1. BaMnO2S (P4/mmm, tetragonal), same cell size and shape as BaTiO2S: GGA-PBEsol average nearest-neighbor distance ⟨dNN⟩ 2.281 Å, average distance from the Mn site to its 4 nearest neighbors 2.044 Å